First-principles data

PBEsol+DMFT run on (11-20) MoScO2 surface [No. 166], 6.0 Å thin film finished: largest long-lived d-shell local moment in the paramagnetic state = 0.173 μB, maximum instantaneous local moment of a d shell = 1.792 μB
PBEsol+DMFT run on CuNi6Ir [No. 123] finished: largest long-lived d-shell local moment in the paramagnetic state = 0.315 μB, maximum instantaneous local moment of a d shell = 1.054 μB
PBEsol+DMFT run on BeP2 [No. 15], Rh atom occupying a P lattice site (site 1 of 5), 1 out of 16 finished: largest long-lived d-shell local moment in the paramagnetic state = 0.000 μB, maximum instantaneous local moment of a d shell = 0.990 μB
PBEsol+DMFT run on (101) Co6BaAs4 surface [No. 139], 3.7 Å thin film finished: largest long-lived d-shell local moment in the paramagnetic state = 0.778 μB, maximum instantaneous local moment of a d shell = 1.604 μB
PBEsol+DMFT run on Fe3MnHf2 [No. 166] finished: largest long-lived d-shell local moment in the paramagnetic state = 1.086 μB, maximum instantaneous local moment of a d shell = 2.284 μB, m*/m_band = 1.926
PBEsol+DMFT run on L10 NiPt [P4/mmm], Mo substituting for Pt, 1 in 16 finished: largest long-lived d-shell local moment in the paramagnetic state = 0.293 μB, maximum instantaneous local moment of a d shell = 1.808 μB
PBEsol+DMFT run on D019 Co3W [No. 194] finished: largest long-lived d-shell local moment in the paramagnetic state = 0.208 μB, maximum instantaneous local moment of a d shell = 1.454 μB
PBEsol+DMFT run on CsCl-type RuV, Ge atom occupying a vanadium lattice site, with 25% germanium finished: largest long-lived d-shell local moment in the paramagnetic state = 0.516 μB, maximum instantaneous local moment of a d shell = 1.891 μB